crystal & space group & method & remark & E$_{mix}$ (ref. MgInBr$_{2}$Cl and MgInI$_{2}$Cl, both P4/mmm) [meV per atom] \\
\hline
orthorhombic In$_{2}$Mg$_{2}$I$_{3}$BrCl$_{2}$ & Fmmm & MACE-MPA-0 (machine-learned potential) & doubtful: the cell and its end members may not have kept one structure & 4.369 \\
orthorhombic In$_{2}$Mg$_{2}$IBr$_{3}$Cl$_{2}$ & Fmmm & MS2 & doubtful: it includes the strain energy of another functional's geometry & 6.853 \\